DFT results

PBE predicts that Ba2Ca(BO3)2 (C2/m) has a heat of formation of -2.85 eV atom⁻¹.